We ran LDA on As substituting for S (site 2 of 2) in Ag2In2S3Te in C2 (1 in 12) and found that its total spin moment per cell is 0.915 μ_B and its largest atomic spin magnetic moment is 0.325 μ_B. We ran GGA-PBEsol on a substitutional Sn impurity at the Bi site (Sn$_{Bi}$) in BiKO$_2$ in C2/c (1 out of 8) and found that its total spin moment per cell is 1 μ_B and its largest atomic spin magnetic moment is 0.127 μ_B. We ran r²SCAN+rVV10 on neutral Li at an interstitial site (Li$_{i}$) in AlLuO$_3$ in Imma (supercell size: 40 atoms) and found that its total spin moment per cell is 1 μ_B and its largest atomic spin magnetic moment is 0.119 μ_B. When the neutral Sb vacancy (V$_{Sb}$) (next to 2 Al and 2 In) in Al$_2$In$_3$Sb$_5$ in I$\bar{4}$m2 (supercell size: 30 atoms) is calculated with EV93 (remark: doubtful: the moment doesn't fit the electron count, so bands are partly filled on this k-mesh), the total spin moment per cell is 0.515 μ_B and the largest atomic spin magnetic moment is 0.028 μ_B. We ran r²SCAN on Se substituting for Cl in KClF6 in R-3 (1 in 4) and found that its total spin moment per cell is 0.998 μ_B and its largest atomic spin magnetic moment is 0.197 μ_B. When a substitutional Mg impurity at the Bi site (Mg$_{Bi}$) in Bi$_2$Ca$_2$Se$_5$ in P$\bar{3}$m1 (1 out of 8) is calculated with OFR2 (remark: doubtful: the moment doesn't fit the electron count, so bands are partly filled on this k-mesh), the total spin moment per cell is 0.545 μ_B and the largest atomic spin magnetic moment is 0.059 μ_B. We ran r²SCAN+rVV10 on the neutral Rb vacancy (V$_{Rb}$) in ClKORb$_2$ in Cmcm (supercell size: 30 atoms) and found that its total spin moment per cell is 1 μ_B and its largest atomic spin magnetic moment is 0.315 μ_B. When a substitutional Zr impurity at the Zn site (Zr$_{Zn}$) in cubic TeZn (1 out of 16) is calculated with r²SCAN, the total spin moment per cell is 2 μ_B and the largest atomic spin magnetic moment is 1.187 μ_B. We ran r²SCAN on Cl substituting for O (4-fold site) in BaCaRu2O8 in P-1 (1 in 24) and found that its total spin moment per cell is 11 μ_B and its largest atomic spin magnetic moment is 0.920 μ_B. When neutral Cu at an interstitial site (Cu$_{i}$) in AsAu$_2$Ba$_4$P in P2/m (supercell size: 32 atoms) is calculated with HSE (remark: doubtful), the total spin moment per cell is 0.500 μ_B and the largest atomic spin magnetic moment is 0.009 μ_B. When a substitutional Fe impurity at the Zn site (Fe$_{Zn}$) in perovskite GeO$_3$Zn in Pnma (1 out of 8) is calculated with r²SCAN+rVV10, the total spin moment per cell is 4.074 μ_B and the largest atomic spin magnetic moment is 3.558 μ_B. We ran GGA-PBEsol on a neutral Ga vacancy (site 2 of 2) in InGa4N5 in Imm2 (30-atom cell) and found that its total spin moment per cell is 2.999 μ_B and its largest atomic spin magnetic moment is 0.546 μ_B. We ran r²SCAN+D3(BJ) on As$_5$In$_7$Sb$_3$Ti in Cm (long dopant–dopant distance) and found that its total spin moment per cell is 1.997 μ_B and its largest atomic spin magnetic moment is 0.872 μ_B. When a substitutional Na impurity at the Sr site (Na$_{Sr}$) (10-fold site) in O$_8$Sr$_3$V$_2$ in R$\bar{3}$m (1 out of 6) is calculated with r²SCAN, the total spin moment per cell is 1 μ_B and the largest atomic spin magnetic moment is 0.162 μ_B. When neutral Cu at an interstitial site (Cu$_{i}$) in F$_6$SrVZn in P312 (supercell size: 27 atoms) is calculated with GGA-PBEsol, the total spin moment per cell is 8 μ_B and the largest atomic spin magnetic moment is 2.175 μ_B. When a neutral Ta-on-Ba antisite defect (Ta$_{Ba}$) in rhombohedral double perovskite Ba$_2$BiO$_6$Ta (supercell size: 40 atoms) is calculated with GGA-PBEsol, the total spin moment per cell is 1 μ_B and the largest atomic spin magnetic moment is 0.101 μ_B.